First-principles data

r2SCAN+rVV10 shifted to the HSE06 gap run on F2NbS2 [P-1, no. 2] finished: long-wavelength limit of the optical refractive index n_∞ = 2.34, optical permittivity ε_opt = 5.50, index of refraction at 589 nm = 2.49, long-wavelength birefringence = 0.157, birefringence Δn at 589 nm = 0.238, photon energy at which the direct absorption coefficient reaches 1 μm⁻¹ = 2.72 eV
r2SCAN shifted to the HSE06 gap run on BO3S3Y3 [P-1, no. 2] finished: long-wavelength limit of the optical refractive index n_∞ = 2.29, optical permittivity ε_opt = 5.24, index of refraction at 589 nm = 2.39, long-wavelength birefringence = 0.055, birefringence Δn at 589 nm = 0.071, photon energy at which the direct absorption coefficient reaches 1 μm⁻¹ = 3.02 eV
r2SCAN+U shifted to the HSE06 gap run on NaO4V2 [Pmmn, no. 59] finished: long-wavelength limit of the optical refractive index n_∞ = 2.39, optical permittivity ε_opt = 5.73, index of refraction at 589 nm = 2.05, long-wavelength birefringence = 0.939, birefringence Δn at 589 nm = 0.705, photon energy at which the direct absorption coefficient reaches 1 μm⁻¹ = 1.50 eV
r2SCAN+U shifted to the HSE06 gap run on MgO10V4 [P-1, no. 2] finished: long-wavelength limit of the optical refractive index n_∞ = 2.00, optical permittivity ε_opt = 4.01, index of refraction at 589 nm = 2.08, long-wavelength birefringence = 0.245, birefringence Δn at 589 nm = 0.279, V-number = 16
r2SCAN shifted to the HSE06 gap run on BaLiPuS3 [Cmcm, no. 63] finished: long-wavelength limit of the optical refractive index n_∞ = 2.28, optical permittivity ε_opt = 5.19, index of refraction at 589 nm = 2.49, long-wavelength birefringence = 0.183, birefringence Δn at 589 nm = 0.455, photon energy at which the direct absorption coefficient reaches 1 μm⁻¹ = 2.15 eV
r2SCAN+U+rVV10 shifted to the HSE06 gap run on Br6Cs2InTi [C2/m, no. 12] finished: long-wavelength limit of the optical refractive index n_∞ = 1.93, optical permittivity ε_opt = 3.71, index of refraction at 589 nm = 2.06, long-wavelength birefringence = 0.077, birefringence Δn at 589 nm = 0.165, photon energy at which the direct absorption coefficient reaches 1 μm⁻¹ = 2.27 eV
r2SCAN shifted to the HSE06 gap with spin–orbit coupling run on O4Rb2U [I4/mmm, no. 139] finished: long-wavelength limit of the optical refractive index n_∞ = 1.81, optical permittivity ε_opt = 3.27, index of refraction at 589 nm = 1.85, long-wavelength birefringence = 0.017, birefringence Δn at 589 nm = 0.001, V-number = 26
r2SCAN+rVV10 shifted to the HSE06 gap run on BaBr8In2Pa [P2/m, no. 10] finished: long-wavelength limit of the optical refractive index n_∞ = 1.91, optical permittivity ε_opt = 3.65, index of refraction at 589 nm = 1.96, long-wavelength birefringence = 0.106, birefringence Δn at 589 nm = 0.123, V-number = 24